Within PET-OMAD-S (machine-learned potential), MgLi₂SnTe₄ (I-4, #82) (pressure: 3 GPa) is found to have a lowest zone-center optical phonon frequency (negative if imaginary) of 17.42 cm⁻¹.

Within r2SCAN meta-GGA, TiCu2Ga (P63/mmc) is found to have a volume per atom of 13.8 Å^3/atom.

Cs₂TiBr₅I (I4mm, #107) ((110)-plane biaxial strain: +1%, cell clamped out of plane) was studied in r²SCANh+SOC, where its calculated bandgap energy equals 1.88 eV.

YInN₂ (I4₁/amd, #141) was studied in PET-OMAD-S (machine-learned potential), where its volume per atom equals 13.5 Å^3/atom.

Within HISS, Ag₂CuIn (Pmmm, #47) is found to have a calculated bandgap energy of 0.00 eV.

ordered Ba₂Sb₀.₇₅P₀.₂₅ (Amm2, #38) was studied in r²SCAN+SOC (remark: doubtful), where its density of states within about 0.4 eV of the Fermi energy equals 0.497 states/eV per atom.

WRuNi₂ (Cmmm, #65) was studied in BLYP, where its density of states within about 0.4 eV of the Fermi energy equals 0.765 states/eV per atom.

ordered PtI₀.₅Br₁.₅ (P1, #1) (-3% biaxial strain parallel to (001)) was studied in DFT (PBEsol) (remark: doubtful), where its ε_∞ (isotropic average) equals 8.821 and its polarization-averaged long-wavelength refractive index equals 2.970.

YLuF2Cl4 (C2) was studied in PET-MAD-S 1.6 (machine-learned potential), where its volume per atom equals 20.1 Å^3/atom.

MgScCuAg₃ (R3m, #160) was studied in DFT (PBEsol), where its bulk modulus B equals 100 GPa.

antiferroelectric KCN was studied in r2SCAN meta-GGA, where its ω_max(Γ) of the simulation cell equals 2144 cm⁻¹.

Within r2SCAN meta-GGA, ZnAlB₄ (P6/mmm, #191) is found to have a density of states within about 0.2 eV of the Fermi energy of 0.120 states/eV per atom.

GaIn₂B₂N₅ (Cm, #8) was studied in DFT (PBEsol), where its Debye temperature (elastic) equals 574.3 K.

Ti2Se (P63/mmc) (on the lattice of Ti2S) was studied in MACE-MPA-0 (machine-learned potential), where its lowest zone-center optical phonon frequency (negative if imaginary) equals 88.00 cm⁻¹.

Within DFT (PBEsol), ordered Sr₀.₅Ca₀.₅Br (R-3m, #166) is found to have a volume per atom of 37.7 Å^3/atom.

TiMn2S6 (P-3m1) was studied in r²SCAN+SOC, where its magnetic moment equals 0.67 μB/atom.

Within DFT-LDA, NaHS (I4/m) is found to have a volume per atom of 15.4 Å^3/atom.

Co₄PtNi (P6/mmm, #191) (pressure: 6 GPa) was studied in DFT (PBEsol) (remark: without LO-TO splitting), where its top zone-centre optical mode equals 310 cm⁻¹.

Within DFT (PBEsol), VMoSi₂C₄ (P3m1, #156) (pressure: 4 GPa) (remark: without LO-TO splitting) is found to have a top zone-centre optical mode of 810 cm⁻¹.

PtS (P42/m) (+1.5% biaxial strain in the (001) plane, other dimensions held) was studied in r2SCAN meta-GGA (remark: without LO-TO splitting), where its top zone-centre optical mode equals 428 cm⁻¹.

Within PET-MAD-S 1.6 (machine-learned potential), TaRu₅Al₄ (P4/mmm, #123) is found to have a volume per atom of 13.8 Å^3/atom.

Within r2SCAN meta-GGA, MgBiO3 (R-3) (+1% biaxial strain in the (10-10) plane) (remark: without LO-TO splitting) is found to have a top zone-centre optical mode of 570 cm⁻¹.

Within LDA (VWN), Al2Pd3Zn (P4/mmm) (on the lattice of Mg2Pd3Zn) is found to have a density of states within about 0.2 eV of the Fermi energy of 0.434 states/eV per atom.

Within DFT (PBEsol), WRu₅ (P-62m, #189) is found to have a bulk modulus B of 343 GPa.

Within DFT (PBEsol), Mg₆AlSn (P4/mmm, #123) (remark: without LO-TO splitting) is found to have a top zone-centre optical mode of 259 cm⁻¹.

K₂BeGeTe₄ (I-4, #82) ((001)-plane biaxial strain: +3%, cell clamped out of plane) was studied in r2SCAN meta-GGA, where its lowest zone-center optical phonon frequency (negative if imaginary) equals 30.12 cm⁻¹, its ε_∞ (isotropic average) equals 6.755 and its polarization-averaged long-wavelength refractive index equals 2.599.

Sc₄AsTe₃ (Cmmm, #65) was studied in PET-OMAD-S (machine-learned potential), where its volume per atom equals 23.2 Å^3/atom.

Cd4HgSe5 (R3m) was studied in DFT (PBEsol), where its formation energy from the elements equals -0.49 eV per atom.

Mo₂CSi (Pmm2, #25) was studied in PET-MAD-S 1.6 (machine-learned potential), where its G_H equals 102.4 GPa, its polycrystalline Young's modulus (Hill) equals 267.8 GPa, its Poisson's ratio (Voigt–Reuss–Hill average) equals 0.307, its longitudinal wave speed c_L in a polycrystal equals 7.005 km s⁻¹, its v_t (polycrystal) equals 3.695 km s⁻¹ and its Debye temperature (elastic) equals 525.3 K.

Cs₂Na₂OIBr (I4mm, #107) was studied in r²SCAN+D3(BJ)-ATM (remark: without LO-TO splitting), where its top zone-centre optical mode equals 298 cm⁻¹.

Within HSE06 hybrid DFT, Cs2SrCaI2Br4 (I4/mmm) is found to have a formation energy from the elements of -2.09 eV per atom.

LaAuSn (P6₃mc, #186) (-1% biaxial strain parallel to (0001)) was studied in vdW-DF, where its volume per atom equals 27.9 Å^3/atom.